Compound & System & Method & Nearest-neighbor C–In distance (4 In atoms) [angstrom] & Force constant k of the C–In stretch (4 nearest In atoms) [eV/Å²] \\
\hline
indium(III) arsenide & carbon at the arsenic position (CAs), in the q = -1 charge state & HSE06 & 2.25 & 6.3 \\